Calculated properties

orthorhombic PtNO$_{2}$F$_{6}$ [Cmmm, #65], under an applied pressure of 6 GPa by HSE06+D3(BJ) => net magnetization 0.10 μB per atom
hexagonal ScSe [P6$_{3}$mc, #186] by HSE06 (remark: doubtful: it includes the strain energy of another functional's geometry) => energy difference ΔE with respect to the P63/mmc phase 471.3 meV per atom
In2Ga4NP4As [P1] by PBEsol (remark: doubtful: the gap is so narrow that the bands may be inverted) => effective mass of electrons 0.05 mₑ
monoclinic AlInSSe$_{2}$ [Cc, #9] by r2SCAN => static dielectric constant κ 9.5